First-principles data

Calculations on K3La(AsO4)2 (#4) with r2SCAN shifted to the HSE06 gap yield an absorption threshold for vertical transitions at α = 1 μm⁻¹ of 6.60 eV, a calculated absorption onset energy minus bandgap of 0.59 eV, an absorption threshold for vertical transitions at α = 10 μm⁻¹ of 6.88 eV, a direct-transition absorption coefficient α(589 nm) of 0.00 per μm and a maximum theoretical PV efficiency for a 0.5-micrometer-thick absorber (direct absorption only) of 0.0 %.
With r2SCAN+rVV10 shifted to the HSE06 gap, we obtain for C10H9NO5S (#2) an absorption threshold for vertical transitions at α = 1 μm⁻¹ of 4.73 eV, a calculated absorption onset energy minus bandgap of 0.01 eV, an absorption threshold for vertical transitions at α = 10 μm⁻¹ of 5.03 eV, a direct-transition absorption coefficient α(589 nm) of 0.00 per μm and a maximum theoretical PV efficiency for a 0.5-micrometer-thick absorber (direct absorption only) of 0.0 %.
With r2SCAN shifted to the HSE06 gap, we obtain for Li3PdSc3O8 (#166) an absorption threshold for vertical transitions at α = 1 μm⁻¹ of 4.02 eV, a calculated absorption onset energy minus bandgap of 0.52 eV, an absorption threshold for vertical transitions at α = 10 μm⁻¹ of 4.52 eV, a direct-transition absorption coefficient α(589 nm) of 0.00 per μm and a maximum theoretical PV efficiency for a 0.5-micrometer-thick absorber (direct absorption only) of 0.2 %.
Calculations on Sr2GaCmO5 (#69) with r2SCAN shifted to the HSE06 gap yield an absorption threshold for vertical transitions at α = 1 μm⁻¹ of 4.83 eV, a calculated absorption onset energy minus bandgap of 0.23 eV, an absorption threshold for vertical transitions at α = 10 μm⁻¹ of 5.43 eV, a direct-transition absorption coefficient α(589 nm) of 0.00 per μm and a maximum theoretical PV efficiency for a 0.5-micrometer-thick absorber (direct absorption only) of 0.0 %.
With r2SCAN+U shifted to the HSE06 gap, we obtain for RaCrP2O7 (#2) an absorption threshold for vertical transitions at α = 1 μm⁻¹ of 4.78 eV, a calculated absorption onset energy minus bandgap of 0.09 eV, an absorption threshold for vertical transitions at α = 10 μm⁻¹ of 7.68 eV, a direct-transition absorption coefficient α(589 nm) of 0.00 per μm and a maximum theoretical PV efficiency for a 0.5-micrometer-thick absorber (direct absorption only) of 0.0 %.
With r2SCAN shifted to the HSE06 gap, we obtain for K4NaH5 (#166) an absorption threshold for vertical transitions at α = 1 μm⁻¹ of 4.50 eV, a calculated absorption onset energy minus bandgap of 0.04 eV, an absorption threshold for vertical transitions at α = 10 μm⁻¹ of 4.62 eV, a direct-transition absorption coefficient α(589 nm) of 0.00 per μm and a maximum theoretical PV efficiency for a 0.5-micrometer-thick absorber (direct absorption only) of 0.0 %.
Calculations on Cd3In2Br8 (#12) with r2SCAN+rVV10 shifted to the HSE06 gap yield an absorption threshold for vertical transitions at α = 1 μm⁻¹ of 3.15 eV, a calculated absorption onset energy minus bandgap of 0.11 eV, an absorption threshold for vertical transitions at α = 10 μm⁻¹ of 3.56 eV, a direct-transition absorption coefficient α(589 nm) of 0.00 per μm and a maximum theoretical PV efficiency for a 0.5-micrometer-thick absorber (direct absorption only) of 2.9 %.
With r2SCAN shifted to the HSE06 gap, we obtain for Na4FeH6 (#128) an absorption threshold for vertical transitions at α = 1 μm⁻¹ of 3.63 eV, a calculated absorption onset energy minus bandgap of 0.30 eV, an absorption threshold for vertical transitions at α = 10 μm⁻¹ of 5.43 eV, a direct-transition absorption coefficient α(589 nm) of 0.00 per μm and a maximum theoretical PV efficiency for a 0.5-micrometer-thick absorber (direct absorption only) of 0.9 %.
Calculations on NH4CoPO4·H2O (#31) with r2SCAN+U+rVV10 shifted to the HSE06 gap yield an absorption threshold for vertical transitions at α = 1 μm⁻¹ of 4.93 eV, a calculated absorption onset energy minus bandgap of 0.29 eV, an absorption threshold for vertical transitions at α = 10 μm⁻¹ of 7.23 eV, a direct-transition absorption coefficient α(589 nm) of 0.00 per μm and a maximum theoretical PV efficiency for a 0.5-micrometer-thick absorber (direct absorption only) of 0.0 %.
Calculations on Ba3In2(AsO4)4 (#14) with r2SCAN shifted to the HSE06 gap yield an absorption threshold for vertical transitions at α = 1 μm⁻¹ of 5.34 eV, a calculated absorption onset energy minus bandgap of 0.36 eV, an absorption threshold for vertical transitions at α = 10 μm⁻¹ of 6.12 eV, a direct-transition absorption coefficient α(589 nm) of 0.00 per μm and a maximum theoretical PV efficiency for a 0.5-micrometer-thick absorber (direct absorption only) of 0.0 %.
With r2SCAN+U shifted to the HSE06 gap, we obtain for SrMnGe2O6 (C2/c) an absorption threshold for vertical transitions at α = 1 μm⁻¹ of 3.86 eV, a calculated absorption onset energy minus bandgap of 0.91 eV, an absorption threshold for vertical transitions at α = 10 μm⁻¹ of 5.35 eV, a direct-transition absorption coefficient α(589 nm) of 0.00 per μm and a maximum theoretical PV efficiency for a 0.5-micrometer-thick absorber (direct absorption only) of 0.9 %.
Calculations on Li2AsHS4 (#31) with r2SCAN shifted to the HSE06 gap yield an absorption threshold for vertical transitions at α = 1 μm⁻¹ of 3.29 eV, a calculated absorption onset energy minus bandgap of 0.47 eV, an absorption threshold for vertical transitions at α = 10 μm⁻¹ of 3.74 eV, a direct-transition absorption coefficient α(589 nm) of 0.00 per μm and a maximum theoretical PV efficiency for a 0.5-micrometer-thick absorber (direct absorption only) of 2.1 %.
Calculations on BaSnO3 (#14) with r2SCAN shifted to the HSE06 gap yield an absorption threshold for vertical transitions at α = 1 μm⁻¹ of 4.28 eV, a calculated absorption onset energy minus bandgap of 0.18 eV, an absorption threshold for vertical transitions at α = 10 μm⁻¹ of 5.00 eV, a direct-transition absorption coefficient α(589 nm) of 0.00 per μm and a maximum theoretical PV efficiency for a 0.5-micrometer-thick absorber (direct absorption only) of 0.0 %.
Calculations on Ba3CaSn2O6 (#164) with r2SCAN shifted to the HSE06 gap yield an absorption threshold for vertical transitions at α = 1 μm⁻¹ of 2.88 eV, a calculated absorption onset energy minus bandgap of 0.31 eV, an absorption threshold for vertical transitions at α = 10 μm⁻¹ of 2.96 eV, a direct-transition absorption coefficient α(589 nm) of 0.00 per μm and a maximum theoretical PV efficiency for a 0.5-micrometer-thick absorber (direct absorption only) of 5.3 %.
Calculations on Y2NICl2 (#12) with r2SCAN+rVV10 shifted to the HSE06 gap yield an absorption threshold for vertical transitions at α = 1 μm⁻¹ of 3.12 eV, a calculated absorption onset energy minus bandgap of 0.26 eV, an absorption threshold for vertical transitions at α = 10 μm⁻¹ of 4.06 eV, a direct-transition absorption coefficient α(589 nm) of 0.00 per μm and a maximum theoretical PV efficiency for a 0.5-micrometer-thick absorber (direct absorption only) of 3.1 %.
Calculations on TbYO2(OH)2 (#6) with r2SCAN shifted to the HSE06 gap (remark: 4f levels left out) yield an absorption threshold for vertical transitions at α = 1 μm⁻¹ of 6.22 eV, a calculated absorption onset energy minus bandgap of 0.52 eV, an absorption threshold for vertical transitions at α = 10 μm⁻¹ of 6.54 eV, a direct-transition absorption coefficient α(589 nm) of 0.00 per μm and a maximum theoretical PV efficiency for a 0.5-micrometer-thick absorber (direct absorption only) of 0.0 %.
With r2SCAN+rVV10 shifted to the HSE06 gap, we obtain for Na2CaNpCl8 (P2/m) an absorption threshold for vertical transitions at α = 1 μm⁻¹ of 3.27 eV, a calculated absorption onset energy minus bandgap of 0.20 eV, an absorption threshold for vertical transitions at α = 10 μm⁻¹ of 4.38 eV, a direct-transition absorption coefficient α(589 nm) of 0.00 per μm and a maximum theoretical PV efficiency for a 0.5-micrometer-thick absorber (direct absorption only) of 2.0 %.
With r2SCAN+U shifted to the HSE06 gap, we obtain for Rb4NiF6 (#167) an absorption threshold for vertical transitions at α = 1 μm⁻¹ of 7.27 eV, a calculated absorption onset energy minus bandgap of 1.22 eV, an absorption threshold for vertical transitions at α = 10 μm⁻¹ of 7.46 eV, a direct-transition absorption coefficient α(589 nm) of 0.00 per μm and a maximum theoretical PV efficiency for a 0.5-micrometer-thick absorber (direct absorption only) of 0.0 %.
Calculations on C14H18O7 (#4) with r2SCAN+rVV10 shifted to the HSE06 gap yield an absorption threshold for vertical transitions at α = 1 μm⁻¹ of 5.63 eV, a calculated absorption onset energy minus bandgap of 0.02 eV, an absorption threshold for vertical transitions at α = 10 μm⁻¹ of 5.65 eV, a direct-transition absorption coefficient α(589 nm) of 0.00 per μm and a maximum theoretical PV efficiency for a 0.5-micrometer-thick absorber (direct absorption only) of 0.0 %.
Calculations on AlNbO4 (#30) with r2SCAN shifted to the HSE06 gap yield an absorption threshold for vertical transitions at α = 1 μm⁻¹ of 4.88 eV, a calculated absorption onset energy minus bandgap of 0.24 eV, an absorption threshold for vertical transitions at α = 10 μm⁻¹ of 5.08 eV, a direct-transition absorption coefficient α(589 nm) of 0.00 per μm and a maximum theoretical PV efficiency for a 0.5-micrometer-thick absorber (direct absorption only) of 0.0 %.
With r2SCAN shifted to the HSE06 gap, we obtain for Sr2V2O7 (Cmc21) an absorption threshold for vertical transitions at α = 1 μm⁻¹ of 3.52 eV, a calculated absorption onset energy minus bandgap of 0.71 eV, an absorption threshold for vertical transitions at α = 10 μm⁻¹ of 3.76 eV, a direct-transition absorption coefficient α(589 nm) of 0.00 per μm and a maximum theoretical PV efficiency for a 0.5-micrometer-thick absorber (direct absorption only) of 0.9 %.
With r2SCAN shifted to the HSE06 gap, we obtain for LiAcBe2H8 (P-3) an absorption threshold for vertical transitions at α = 1 μm⁻¹ of 4.82 eV, a calculated absorption onset energy minus bandgap of 0.07 eV, an absorption threshold for vertical transitions at α = 10 μm⁻¹ of 5.14 eV, a direct-transition absorption coefficient α(589 nm) of 0.00 per μm and a maximum theoretical PV efficiency for a 0.5-micrometer-thick absorber (direct absorption only) of 0.0 %.
Calculations on Ag2CuP4O12 (C2/c) with r2SCAN shifted to the HSE06 gap yield an absorption threshold for vertical transitions at α = 1 μm⁻¹ of 3.44 eV, a calculated absorption onset energy minus bandgap of 0.03 eV, an absorption threshold for vertical transitions at α = 10 μm⁻¹ of 5.97 eV, a direct-transition absorption coefficient α(589 nm) of 0.00 per μm and a maximum theoretical PV efficiency for a 0.5-micrometer-thick absorber (direct absorption only) of 0.9 %.
With r2SCAN shifted to the HSE06 gap, we obtain for NaTl(BF4)2 (#147) an absorption threshold for vertical transitions at α = 1 μm⁻¹ of 7.61 eV, a calculated absorption onset energy minus bandgap of 0.17 eV, an absorption threshold for vertical transitions at α = 10 μm⁻¹ of 7.62 eV, a direct-transition absorption coefficient α(589 nm) of 0.00 per μm and a maximum theoretical PV efficiency for a 0.5-micrometer-thick absorber (direct absorption only) of 0.0 %.